Calculated properties

Compound & Case & Functional & Remark & Segregation energy from the film's middle (negative if favorable) [eV per Gd] \\
\hline
isolated slab with 6 metal-atom layers built from bulk ferroelectric Pca21 Hf0.5Zr0.5O2 in the (111) orientation & polar axis c, Hf and Zr in alternate planes, with 1 × (OH⁻ added on the positive face and H⁺ added on the negative face), doped with 2 Gd for Hf and 1 O vacancy per 45 Å² cell, dopants in the outermost cation layer at the polarization's negative face & r2SCAN on r2SCAN+rVV10 geometries & the same calculation in r2SCAN+rVV10 missed its lab check; includes a lasting rearrangement of the host; the doped film is only metastable with the dopants in the middle & -0.750 \\
t-ZrO2 (101) slab in vacuum (P42/nmc, 6 cation layers) & indexed on a 3.6 × 3.6 × 5.2 Å cell, with 2 H2O taken up on each face, doped with 2 Gd for Zr and 1 O vacancy per 45 Å² cell, dopants in the outermost cation layer & r2SCAN on r2SCAN+rVV10 geometries & the same calculation in r2SCAN+rVV10 missed its lab check & -0.608 \\